First-principles data

compound	symmetry	case	expt.	functional	calculated band gap [eV]
W3MoO12	I4mm	-	-	GGA-PBE	0.5
1T-TiS₂	P3̄m1	+2% biaxial strain parallel to (0001), zero out-of-plane strain	unstrained TiS2 (C6, P-3m1): optical gap = 0.7 eV (298 K, Ti1+xS2, x near 0)	HSE	0.7
La2NiS4	I4/mmm	-3% uniaxial strain along [001]	-	r²SCAN	0.0
Ge₃SiO₈	Cmmm	+1.5% biaxial strain parallel to (001), zero out-of-plane strain	-	PBEsol+D3(BJ)	1.8
HfZnF₆	Fm3̄m	-	-	HSE	8.6
ZrOTe	F-43m	-	-	r²SCAN	0.9
K2Zn6O7	P42/mnm	-1.5% biaxial strain in the (100) plane	-	r²SCAN	1.3
SnSi3Ge4	Cm	Cm order with 46% unlike pairs	-	HSE	0.7
AlIn₂Cu₃O₆	C2/m	+3% (001) biaxial strain	-	GGA-PBEsol	0.5
pyrochlore La2Ti2O7	Fd-3m	+1% biaxial strain in the (001) plane	unstrained La2Ti2O7 (P21): optical gap = 4.0 eV	GGA-PBEsol	2.8
CuAgIn5Sn	P4mm	at 0.5 GPa	-	r²SCAN	0.0
IrTaO₄	Pmn2₁	-	-	HSEsol	0.0
MgSnSeTe	P3m1	-	-	GW (G₀W₀@PBE)	0.5
ZnCr₄SiC₂	P6̄m2	-1.6% (0001) biaxial strain	-	r²SCAN	0.0
GeSi₃C₃Sn	C2	+3% (001) biaxial strain	-	optB88-vdW	0.5
HfTi₃CN₃	Amm2	+0.75% (100) biaxial strain	-	WC	0.0